Within N12, the (110) facet of tantalum diboride (TaB₂) (space group I4₁/amd) (t_film = 11.2 Å) is found to have a density of electronic states g(E) within roughly 0.2 eV on either side of the Fermi level of 0.269 states/eV per atom.
Within r2SCAN meta-GGA, a Zn atom occupying an Ag lattice site (ZnAg) (next to 5 Ag and 7 Au) in Ag5 Au7 (space group C2/m) (on 1 of 15 sublattice sites) is found to have a density of electronic states g(E) within roughly 0.4 eV on either side of the Fermi level of 0.263 states/eV per atom.
A Cd atom occupying a Ga lattice site (CdGa) in Co2 Ga1 Zr5 (space group I4/mcm) (on 1 of 4 sublattice sites) was studied in DFT (PBEsol), where its density of electronic states g(E) within roughly 0.4 eV on either side of the Fermi level equals 1.211 states/eV per atom.
Within r2SCAN meta-GGA, a (110)-oriented slab of Co1 Cu1 Ni1 Ti1 (~8 Å thick, outermost Cu replaced by Al) is found to have a theoretical bandgap energy of 0.00 eV.
Within DFT (PBEsol), As1 Te2 Tl1(112̄0) (space group R3m) (t_film = 6.2 Å) is found to have a surface energy per unit area of 0.34 J/m2.
Within r²SCAN0, a P atom occupying an As lattice site (PAs) (site 6 of 6) in Al1 As6 In6 Sb1 (space group R3m) (16.7% P doping) is found to have a theoretical widest gap in the density of states around EF of 1.047 eV and a theoretical HOMO-LUMO gap of 1.047 eV.
ZrTe (space group P-6m2) was studied in DFT-LDA, where its density of electronic states g(E) within roughly 0.4 eV on either side of the Fermi level equals 0.304 states/eV per atom.
The (010) surface of MgPtPd4 (space group Cmmm) (5.8 Å film) was studied in DFT (PBEsol), where its density of electronic states g(E) within roughly 0.2 eV on either side of the Fermi level equals 1.192 states/eV per atom.
A Cd atom occupying a Hf lattice site (CdHf) (10-fold site) in Hf3 Te2 (space group I4/mmm) (on 1 of 15 sublattice sites) was studied in MS0, where its density of electronic states g(E) within roughly 0.4 eV on either side of the Fermi level equals 0.533 states/eV per atom.
Within r2SCAN meta-GGA, MgV2ZrO6 (space group R3) is found to have a maximum local spin moment of 1.656 μ_B.
BaSrZn2O4 (space group Amm2) was studied in r2SCAN meta-GGA, where its mean atomic volume equals 14.6 Å^3/atom.
Al8 Nb1 Pt6 (space group Cm) (middle impurity pair) was studied in HSE06 hybrid DFT, where its density of electronic states g(E) within roughly 0.4 eV on either side of the Fermi level equals 0.206 states/eV per atom.
Within rVV10, Sb substituting for Mo in WMoS3Se (space group P-1) (1 in 4) (remark: doubtful: it relaxed to a cell whose proportions differ from the given one's by over 8%) is found to have a total magnetization of the cell of 0.125 μ_B and a maximum local spin moment of 0.058 μ_B.
Within DFT (PBEsol), Al3 Pd4 Zr1(101̄0) (space group R3̄m) (t_film = 6.3 Å) is found to have an average nearest-neighbour interatomic distance of 2.552 Å, a geometric slab thickness excluding atomic radii of 5.033 Å and a minimum interatomic distance of 2.434 Å.
Within r²SCAN+D3(BJ)+SOC, the (101) surface of MgZr4Cu (space group P4/mmm) (12.1 Å film) is found to have an electron work function of 3.29 eV.
In substituting for Al (site 1 of 3) in TiRu6Al5 (space group C2/m) (1 in 15) was studied in HSE06 hybrid DFT, where its substitutional energy equals 2.01 eV.
Within DFT (PBEsol), TiCoAs (space group Pnma) is found to have a compression modulus of 199 GPa.
Experiment gives undoped YVO4 (I41/amd) a band gap of 3.8 eV. A Pb atom occupying an Y lattice site (Pb_Y) in yttrium orthovanadate (YVO₄) (space group Cmcm) (on 1 of 6 sublattice sites) was studied in HSEsol, where its theoretical widest gap in the density of states around EF equals 2.250 eV, its theoretical HOMO-LUMO gap equals 1.011 eV, its total magnetization of the cell equals 1 μ_B and its maximum local spin moment equals 0.224 μ_B.
S substituting for Cl in Rb2KRhCl6 (space group P-3m1) (1 in 18) was studied in MACE-MPA-0 (machine-learned potential), where its substitutional energy equals 2.06 eV.
Within r2SCAN meta-GGA, Al3 Ni1 Ru2(110) (space group P4/mmm) (t_film = 4.2 Å) is found to have an average nearest-neighbour interatomic distance of 2.479 Å, a geometric slab thickness excluding atomic radii of 2.126 Å and a minimum interatomic distance of 2.430 Å.
Ti3Ni2Au3 (space group P-62m) was studied in HISS (remark: doubtful: the average over energy may be far from the value at the Fermi level itself, and can even change the other way), where its density of electronic states g(E) within roughly 0.4 eV on either side of the Fermi level equals 0.436 states/eV per atom.
Within r²SCAN+SOC, Bi2 Pd1(110) (space group Fm3̄m) (t_film = 14.3 Å) is found to have an electron work function of 4.23 eV.
Ag1 C2 Nb4 Sn1 (space group P6̄m2) was studied in r2SCAN meta-GGA, where its unit-cell edge length a equals 3.198 Å and its c equals 14.04 Å.
Ni substituting for Pt in Ir2Pt (space group I4/mmm) (1 in 9) was studied in r2SCAN meta-GGA (remark: doubtful), where its total magnetization of the cell equals 2.603 μ_B.
Au1 Te4 Y5(001) (space group I4/m) (t_film = 12.1 Å) was studied in HSE06 hybrid DFT (remark: doubtful: it includes the strain energy of another functional's geometry), where its surface energy per unit area equals 0.53 J/m2.
A Fe atom occupying a Mo lattice site (FeMo) (next to 6 Al and 8 Mo) in Al3 Mo4 (space group I4/mmm) (on 1 of 20 sublattice sites) was studied in MACE-MPA-0 (machine-learned potential), where its substitutional energy equals 0.35 eV.
Within HSEsol, a (100)-oriented slab of Al1 Ca1 Ga1 Zn2 (approximately 10 Å in thickness, {100}-oriented with respect to the parent tetragonal axes) is found to have an electron work function of 4.02 eV.
Within DFT (PBEsol), a neutral Mg-on-Al antisite in MgLuAlO4 (space group R3m) (28-atom cell) is found to have a total magnetization of the cell of 0.988 μ_B and a maximum local spin moment of 0.075 μ_B.
Within DFT-LDA, Ag1 Al2 Cu2(100) (space group P4/mbm) (t_film = 7.1 Å) is found to have a theoretical bandgap energy of 0.00 eV.
A Bi atom occupying an As lattice site (BiAs) (site 3 of 4) in As4 Ga5 In1 N2 (space group Pm) (on 1 of 8 sublattice sites) was studied in DFT (PBEsol), where its substitutional energy equals 1.27 eV.
Ga1 Pt5 Zn4(101) (space group P4/mmm) (t_film = 8.4 Å) was studied in r2SCAN meta-GGA (remark: doubtful: it includes the strain energy of another functional's geometry), where its surface energy per unit area equals 1.60 J/m2.
A neutral Zn-on-Mn antisite in MnCoZn2 (space group P4mm) (32-atom cell, from the pure elements) was studied in DFT (PBEsol) (remark: doubtful: it relaxed to a cell whose proportions differ from the given one's by over 8%), where its formation energy E_f equals 0.55 eV.